First-principles data

At the r2SCAN meta-GGA level, a dilute Mg solute in Al2Ti5N3 [R-3m] shows a heat of solution of magnesium on the titanium sublattice of 0.94 eV, an enthalpy of solution of Mg substituting for Ti at the solubility limit of 0.94 eV and a volume change per Mg atom substituting for Ti of 1.0 Å^3.

According to r2SCAN meta-GGA, a dilute Mg solute in Ti4CN3 [Pm-3m] has a heat of solution of magnesium on the titanium sublattice of -0.84 eV, an enthalpy of solution of Mg substituting for Ti at the solubility limit of -0.14 eV and a volume change per Mg atom substituting for Ti of 0.5 Å^3.